DFT results

- Nb4Pd3PtGe4 [Pm]: r²SCAN+SOC average DOS within approximately ±0.4 eV of the Fermi level 0.543 states/eV per atom, formation energy referenced to the Pnma phases of NbPtGe and NbPdGe -3.899 meV atom⁻¹
- rhombohedral Pt5Cu3 [R-3m]: r²SCAN+SOC average DOS within approximately ±0.4 eV of the Fermi level 0.681 states/eV per atom
- tetragonal Fe2GaSi [P4/mmm], In_Si defect, substitution level 1/8: r²SCAN+rVV10 (remark: doubtful: the cells may be in different spin or electronic states, so their differences needn't come from the stated change) average DOS within approximately ±0.4 eV of the Fermi level 0.576 states/eV per atom, electron spin polarization in an energy window around E_F -31.30 %, cell spin magnetic moment 4.027 μ_B, largest local magnetic moment (spin contribution) 1.418 μ_B
- orthorhombic ZrTi2VN4 [F222], neutral v_V defect, simulation box of 32 atoms: r²SCAN+rVV10 average DOS within approximately ±0.4 eV of the Fermi level 0.358 states/eV per atom, electron spin polarization in an energy window around E_F -3.63 %, cell spin magnetic moment 1.411 μ_B, largest local magnetic moment (spin contribution) 1.690 μ_B
- hexagonal Ni6CuGe [P-6m2], Pt_Ni defect (site 1 of 2), substitution level 1/18: hybrid DFT (HSE06) (remark: doubtful: the cells may be in different spin or electronic states, so their differences needn't come from the stated change) average DOS within approximately ±0.4 eV of the Fermi level 0.278 states/eV per atom, electron spin polarization in an energy window around E_F -17.00 %, cell spin magnetic moment 13.33 μ_B, largest local magnetic moment (spin contribution) 0.958 μ_B
- orthorhombic CoTeBr [Pmmn]: BEEF-vdW average DOS within approximately ±0.4 eV of the Fermi level 0.806 states/eV per atom, electron spin polarization in an energy window around E_F -7.40 %, largest local magnetic moment (spin contribution) 0.119 μ_B
- B11 TiAu: rev-vdW-DF2 average DOS within approximately ±0.4 eV of the Fermi level 0.618 states/eV per atom
- rhombohedral Pt2PdSi4 [R-3m]: BLYP average DOS within approximately ±0.4 eV of the Fermi level 0.322 states/eV per atom
- rhombohedral Ca2Mg3Ga [R-3m]: hybrid DFT (HSE06) average DOS within approximately ±0.4 eV of the Fermi level 0.504 states/eV per atom
- orthorhombic Sc6RuIr4 [Immm]: hybrid DFT (HSE06) average DOS within approximately ±0.4 eV of the Fermi level 0.361 states/eV per atom, formation energy referenced to the Immm phases of Sc6Ir5 and Sc6Ru5 -12.38 meV atom⁻¹
- La6NiSn2 [P31m], neutral Sn vacancy, 27-atom cell: r²SCAN+SOC (remark: doubtful: the cells may differ in a second way, such as a distortion that only some of them made, so their differences needn't come from the stated change) average DOS within approximately ±0.4 eV of the Fermi level 1.063 states/eV per atom
- LaPt4Ni [P-31m], neutral La vacancy (next to 18 Pt), 36-atom cell: r²SCAN+SOC average DOS within approximately ±0.4 eV of the Fermi level 0.756 states/eV per atom
- tetragonal Hf5CdSi4 [P4/m], middle pair: DFT-PBEsol average DOS within approximately ±0.4 eV of the Fermi level 0.420 states/eV per atom
- hexagonal LaNi4B [P6/mmm], Ga_B defect, substitution level 1/6: BEEF-vdW average DOS within approximately ±0.4 eV of the Fermi level 0.601 states/eV per atom
- rhombohedral SrMgSc2Au4 [R-3m]: DFT-PBEsol average DOS within approximately ±0.4 eV of the Fermi level 0.625 states/eV per atom
- Sc2RhIn8 [P4/mmm]: hybrid DFT (HSE06) average DOS within approximately ±0.4 eV of the Fermi level 0.310 states/eV per atom
- monoclinic Y3Fe2Co6Ni [C2/m]: DFT (r2SCAN) average DOS within approximately ±0.4 eV of the Fermi level 0.813 states/eV per atom, electron spin polarization in an energy window around E_F -50.26 %, largest local magnetic moment (spin contribution) 2.850 μ_B
- orthorhombic Zr5TaCoGa2 [Ama2], distant pair: DFT-PBEsol average DOS within approximately ±0.4 eV of the Fermi level 0.996 states/eV per atom, E_int of the pair (< 0 for attraction) 0.018 eV
- hexagonal Ta2NbWS8 [P-6m2], In_W defect, substitution level 1/4: DFT (r2SCAN) (remark: doubtful: the cells may differ in a second way, such as a distortion that only some of them made, so their differences needn't come from the stated change) average DOS within approximately ±0.4 eV of the Fermi level 0.545 states/eV per atom
- Au6Cu3Ga2 [P-1], neutral Au-on-Ga antisite, 33-atom cell: r²SCAN+SOC average DOS within approximately ±0.4 eV of the Fermi level 0.278 states/eV per atom
- L12 CoPt3, Nb_Co defect, 25% Nb doping: hybrid DFT (HSE06) average DOS within approximately ±0.4 eV of the Fermi level 0.415 states/eV per atom, electron spin polarization in an energy window around E_F -9.37 %, cell spin magnetic moment 11.17 μ_B, largest local magnetic moment (spin contribution) 2.543 μ_B
- L21 Co2FeSi, Zn_Si defect, substitution level 1/8: r²SCAN+rVV10 average DOS within approximately ±0.4 eV of the Fermi level 0.202 states/eV per atom, electron spin polarization in an energy window around E_F 48.47 %, cell spin magnetic moment 45.99 μ_B, largest local magnetic moment (spin contribution) 3.084 μ_B
- trigonal Hf3Zr3MnSn2 [P31m], neutral Mn_Zr defect, simulation box of 27 atoms: DFT (r2SCAN) average DOS within approximately ±0.4 eV of the Fermi level 0.812 states/eV per atom, electron spin polarization in an energy window around E_F 2.56 %, cell spin magnetic moment 8.21 μ_B, largest local magnetic moment (spin contribution) 3.993 μ_B
- L12 TiRh3, Cu_Rh defect, 4.17% Cu doping: r²SCAN+SOC average DOS within approximately ±0.4 eV of the Fermi level 0.819 states/eV per atom